First-principles data

[r2SCAN] CePd6O8 (Cmmm): density = 7.84 g/cm³, energy above competing phases = 103 meV/atom, cohesive energy = 4.53 eV/atom
[r²SCAN+rVV10] OsTa4Sb4 (I4/m): bulk modulus = 89 GPa